First-principles data

rhombohedral palladium platinum telluride Pd2PtTe6 [R-3, No. 148] was studied in DFT-PBEsol, where its polycrystalline P-wave velocity equals 3.551 km s⁻¹, its S-wave velocity of the polycrystalline material equals 1.922 km s⁻¹ and its Debye temperature derived from elastic moduli equals 221.3 K. cubic Sr6SnGeNF [F-43m, No. 216] was studied in SevenNet-0+D3(BJ) (machine-learned potential), where its polycrystalline P-wave velocity equals 3.523 km s⁻¹, its S-wave velocity of the polycrystalline material equals 1.954 km s⁻¹ and its Debye temperature derived from elastic moduli equals 215.1 K. cubic lithium aluminum silicide LiAlSi [F-43m, No. 216] was studied in DFT-PBEsol, where its polycrystalline P-wave velocity equals 8.325 km s⁻¹, its S-wave velocity of the polycrystalline material equals 5.234 km s⁻¹ and its Debye temperature derived from elastic moduli equals 665.6 K. cubic K-Na-Bi compound K2NaBi [F-43m, No. 216] was studied in MACE-MPA-0 (machine-learned potential), where its polycrystalline P-wave velocity equals 2.692 km s⁻¹, its S-wave velocity of the polycrystalline material equals 1.437 km s⁻¹ and its Debye temperature derived from elastic moduli equals 145.0 K. Within DFT-PBEsol, monoclinic ordered Y2Sc0.5In0.5N3 [Pm, No. 6] is found to have a polycrystalline P-wave velocity of 7.215 km s⁻¹, a S-wave velocity of the polycrystalline material of 4.244 km s⁻¹ and a Debye temperature derived from elastic moduli of 587.4 K. Within DFT-PBEsol, cubic CsAsN2 [Fd-3m, No. 227] is found to have a polycrystalline P-wave velocity of 5.973 km s⁻¹, a S-wave velocity of the polycrystalline material of 3.501 km s⁻¹ and a Debye temperature derived from elastic moduli of 451.7 K. cubic sodium gold telluride NaAuTe [F-43m, No. 216] was studied in AM05, where its polycrystalline P-wave velocity equals 3.035 km s⁻¹, its S-wave velocity of the polycrystalline material equals 1.447 km s⁻¹ and its Debye temperature derived from elastic moduli equals 163.7 K. Within DFT-PBEsol, MgIn2Hf3Ir6 [Immm] is found to have a polycrystalline P-wave velocity of 4.601 km s⁻¹, a S-wave velocity of the polycrystalline material of 2.460 km s⁻¹ and a Debye temperature derived from elastic moduli of 322.2 K.